Nb4CrN5(001) surface (space group I4/m, tetragonal), 4.3 Å thick film | HSE12s | magnetic moment: 0.3 μB per atom
TiIr2RhAl4(11-20) surface (space group R-3m, rhombohedral), 10.7 Å thick film | HSE06 (remark: not the ground state) | magnetic moment: 0.1 μB per atom
V3Ru2Fe2(0001) surface (space group R-3m, rhombohedral), 11.8 Å thick film | r2SCAN+rVV10 (remark: doubtful) | magnetic moment: 0.4 μB per atom
CoPt5 (space group Cmmm), (010) surface, 11.6 Å film | r2SCAN+rVV10 | magnetic moment: 0.5 μB per atom
K3NiO2(100) surface (space group P4_2/mnm, tetragonal), 6.0 Å thick film | r2SCAN+rVV10 | magnetic moment: 0.2 μB per atom
ilmenite nickel titanium oxide(11-20) surface, 10.0 Å thick film | LDA+U (remark: not the ground state) | magnetic moment: 0.4 μB per atom
CrIr2Rh(100) surface (space group I-4m2, tetragonal), 7.5 Å thick film | PBEsol | magnetic moment: 0.3 μB per atom
Fe2IrAl3(110) surface (space group P4/mmm, tetragonal), 4.1 Å thick film | HSE06 | magnetic moment: 1.0 μB per atom